When S on the Cl site in tetragonal K2MgCl2I2 [#139] (1 in 10) is calculated with SCAN+rVV10, the net spin moment of the cell is 0.999 μB and the largest spin moment on one atom is 0.459 μB.